First-principles data

[WC] HfTaNbC3 in P3m1, titanium dopant on a niobium site, substitution level 1/4: density of states within about 0.4 eV of the Fermi level = 0.281 states/eV per atom
[r2SCAN] A-type Lu2O3 in P-3m1, (0001) surface, 11.5 Å film: ionization energy = 6.96 eV